Simulation summary

crystal, case, functional, remark, result
biaxially strained (+3.0%) clean Si(001)-(2×1), "reaction GeH4(g) → GeH3* + H* (dissociative adsorption) at the two atoms of one dimer (bare Si and bare Si), A = 2.51 nm² per surface cell", transition-state theory on RPBE//r2SCAN+rVV10, r2SCAN+rVV10 missed its lab check on barriers, "log10 r (r in s⁻¹ per free site), from the gas phase at 1 Torr and 400 °C 0.7; log10 r (r in s⁻¹ per free site), from the gas phase at 1 Torr and 600 °C 1.2; log10 r (r in s⁻¹ per free site), from the gas phase at 1 Torr and 800 °C 1.6; log10 r (r in s⁻¹ per free site), from the gas phase at 1 Torr and 1000 °C 1.9"
"otherwise H-covered Si0.75Ge0.25(001)-2×1, strained to the lattice of Si (−1.0%)", "reaction SiH2Cl2(g) → SiH2Cl* + Cl* (dissociative adsorption; SiH2Cl goes to the Ge atom and Cl to the Si atom) at the two atoms of one dimer (bare Si and bare Ge), 2.36 nm² cell", transition-state theory on HSE06-D3(BJ)//r2SCAN+rVV10, r2SCAN+rVV10 missed its lab check on barriers; a barrierless path may exist; one random arrangement of the alloy, "log10 r (r in s⁻¹ per free site), from the gas phase at 1 Torr and 400 °C 3.5; log10 r (r in s⁻¹ per free site), from the gas phase at 1 Torr and 600 °C 3.0; log10 r (r in s⁻¹ per free site), from the gas phase at 1 Torr and 800 °C 2.7; log10 r (r in s⁻¹ per free site), from the gas phase at 1 Torr and 1000 °C 2.6; log10(k/s⁻¹) from the adsorbed state at 400 °C 10.7; log10(k/s⁻¹) from the adsorbed state at 600 °C 10.9"
(101) surface of α-cristobalite SiO2 with 4.9 fluorine atoms per square nanometer, "etch step (*O)2SiF2 + HF(g) → (*O)SiF3 + *OH (HF breaking the Si-O back bond; once the site has reacted with 1 HF), simulation cell of 1.63 nm²", transition-state theory on RPBE//r2SCAN+rVV10, r2SCAN+rVV10 missed its lab check on barriers, log₁₀ of the barrier-crossing rate (s⁻¹ per free site) from the gas phase at 25 °C and 1 Torr -18.9; log₁₀ of the barrier-crossing rate (s⁻¹ per free site) from the gas phase at 250 °C and 1 Torr -9.9; log₁₀ of the barrier-crossing rate (s⁻¹ per free site) from the gas phase at 600 °C and 1 Torr -5.0
4H-polytype SiC(11-20) covered by H, "reaction SiCl2(g) + H* → SiHCl2* (insertion in a surface bond) at a surface Si atom, A = 1.07 nm² per surface cell", transition-state theory on ωB97M-V//r2SCAN+rVV10 with a CCSD(T) cluster correction, not checked against measurements, "log10 r (r in s⁻¹ per free site), from the gas phase at 1 Torr and 1100 °C -0.4; log10 r (r in s⁻¹ per free site), from the gas phase at 1 Torr and 1350 °C 0.0; log10 r (r in s⁻¹ per free site), from the gas phase at 1 Torr and 1600 °C 0.3; log10(k/s⁻¹) from the adsorbed state at 1100 °C 8.8; log10(k/s⁻¹) from the adsorbed state at 1350 °C 9.3"